## Fe₅Al₆ [Immm]
r2SCAN results
calculated density: 5.03 g/cm³
energy relative to the most stable decomposition products: 48 meV per atom
energy of cohesion: 4.29 eV atom⁻¹
N(E_F): 0.40 per eV per atom

## Ti₂OsO₆ [P4̄2₁m]
r2SCAN results
calculated density: 6.67 g/cm³
energy relative to the most stable decomposition products: 26 meV per atom
energy of cohesion: 6.38 eV atom⁻¹

## SnS [P21/c], no spin
r2SCAN+rVV10 results
calculated density: 5.03 g/cm³
energy of cohesion: 3.78 eV atom⁻¹
experiment: SnS (Pnma): cohesive energy 682 kJ/mol (heats of formation); SnS (orthorhombic, Pnma): density 5.2 g/cm³

## Cu₂RuBr₅ [Cm]
revTPSS results
calculated density: 5.35 g/cm³
N(E_F): 0.68 per eV per atom

## ZnInGeAs₃ [Cm]
r2SCAN+rVV10 results
calculated density: 5.47 g/cm³
energy relative to the most stable decomposition products: 26 meV per atom
energy of cohesion: 3.17 eV atom⁻¹

## Cd4Te2SeS [Pc]
r2SCAN+rVV10 results
calculated density: 5.57 g/cm³
energy relative to the most stable decomposition products: 12 meV per atom
energy of cohesion: 2.64 eV atom⁻¹

## NaBiTeS [R3m]
r2SCAN+rVV10 results
calculated density: 5.87 g/cm³
energy relative to the most stable decomposition products: 20 meV per atom
energy of cohesion: 3.06 eV atom⁻¹

## BaCa₇Mn₁₅BeP₁₆ [P3m1]
r2SCAN results
calculated density: 3.68 g/cm³
energy relative to the most stable decomposition products: 30 meV per atom
energy of cohesion: 4.03 eV atom⁻¹

## Cs₂KSiF₇ [P4/mbm]
r2SCAN+rVV10 results
calculated density: 3.98 g/cm³
energy relative to the most stable decomposition products: 43 meV per atom
energy of cohesion: 4.57 eV atom⁻¹

## ZnCr(BO3)2 [R-3]
r2SCAN+rVV10 results
calculated density: 4.48 g/cm³
energy relative to the most stable decomposition products: 69 meV per atom
energy of cohesion: 5.79 eV atom⁻¹

## PbICl [P4/nmm]
r2SCAN+rVV10 results
calculated density: 6.74 g/cm³
energy relative to the most stable decomposition products: 15 meV per atom
energy of cohesion: 3.05 eV atom⁻¹

## Sc₃SiB₅ [Cmcm]
r2SCAN results
calculated density: 3.63 g/cm³
energy relative to the most stable decomposition products: 114 meV per atom
energy of cohesion: 6.04 eV atom⁻¹
N(E_F): 0.37 per eV per atom

## EuAg7Cd4InSn3Te12S4 [P1]
r2SCANh results
calculated density: 5.69 g/cm³
energy relative to the most stable decomposition products: 92 meV per atom

## Dy₃YSe₆ [R3]
r2SCAN results
calculated density: 6.08 g/cm³
energy relative to the most stable decomposition products: 31 meV per atom

## Ca₈Hf₃GeO₁₆ [P2₁/m]
HSEsol results
calculated density: 5.54 g/cm³

## CuGaGe₂P₄ [I4̄]
r2SCAN+rVV10 results
calculated density: 4.35 g/cm³
energy relative to the most stable decomposition products: -13 meV per atom
energy of cohesion: 3.93 eV atom⁻¹

## NaBiS₂ [C2/c]
r2SCAN+rVV10 results
calculated density: 5.29 g/cm³
energy relative to the most stable decomposition products: 7 meV per atom
energy of cohesion: 3.34 eV atom⁻¹

## CuTe₂O₄Br [Pca2₁]
r2SCAN+rVV10 results
calculated density: 5.57 g/cm³
energy relative to the most stable decomposition products: 32 meV per atom
energy of cohesion: 3.65 eV atom⁻¹

## Zr₄TlC₂ [P6₃/mmc]
r2SCAN results
calculated density: 7.81 g/cm³
energy relative to the most stable decomposition products: 11 meV per atom
energy of cohesion: 6.46 eV atom⁻¹
N(E_F): 0.28 per eV per atom

## MoGaAl [Amm2]
r2SCAN results
calculated density: 7.10 g/cm³
energy relative to the most stable decomposition products: 6 meV per atom
energy of cohesion: 4.29 eV atom⁻¹
N(E_F): 0.22 per eV per atom

## AcZrO₂N [Pna2₁]
r2SCAN results
calculated density: 8.17 g/cm³
energy of cohesion: 6.98 eV atom⁻¹

## Sn₃(SO₄)₂(SeO₄)₄ [P1̄]
r2SCAN+rVV10 results
calculated density: 4.21 g/cm³
energy relative to the most stable decomposition products: 37 meV per atom
energy of cohesion: 4.02 eV atom⁻¹

## LiNiBi [P6̄2m]
r2SCAN results
calculated density: 8.39 g/cm³
energy relative to the most stable decomposition products: 123 meV per atom
energy of cohesion: 3.00 eV atom⁻¹
N(E_F): 0.45 per eV per atom

## KNi₂Al₂Ge₂SbO₁₂ [P1̄]
r2SCAN+U results
calculated density: 4.26 g/cm³
energy relative to the most stable decomposition products: 24 meV per atom

## Pd₂PtSe [Cmcm]
r2SCAN results
calculated density: 11.83 g/cm³
energy relative to the most stable decomposition products: 76 meV per atom
energy of cohesion: 4.25 eV atom⁻¹
N(E_F): 0.33 per eV per atom

## Li2TiGeO5 [P4/nmm]
r2SCAN+rVV10 results
calculated density: 3.73 g/cm³
energy relative to the most stable decomposition products: 16 meV per atom
energy of cohesion: 5.51 eV atom⁻¹

## HfCu₄Si₂ [P4₂/mnm]
r2SCAN results
calculated density: 8.74 g/cm³
energy relative to the most stable decomposition products: -14 meV per atom
energy of cohesion: 4.80 eV atom⁻¹
N(E_F): 0.32 per eV per atom

## ScAu2In [Fm-3m]
r2SCAN results
calculated density: 12.02 g/cm³
energy relative to the most stable decomposition products: 17 meV per atom
energy of cohesion: 4.00 eV atom⁻¹
N(E_F): 0.43 per eV per atom

## GdV3O6 [Pnma]
r2SCAN results
calculated density: 6.21 g/cm³
energy relative to the most stable decomposition products: 15 meV per atom
energy of cohesion: 6.45 eV atom⁻¹

## Ce₃Ge₂Si [Cmcm]
r2SCAN results
calculated density: 6.49 g/cm³
energy relative to the most stable decomposition products: 21 meV per atom
energy of cohesion: 4.87 eV atom⁻¹
N(E_F): 0.69 per eV per atom

## Nb₃₂Ge₁₅C [Cm]
r2SCAN results
calculated density: 8.35 g/cm³
energy of cohesion: 6.13 eV atom⁻¹
N(E_F): 0.387 per eV per atom

## BaThP2 [R-3m]
r2SCAN results
calculated density: 5.96 g/cm³
energy relative to the most stable decomposition products: -55 meV per atom
energy of cohesion: 5.28 eV atom⁻¹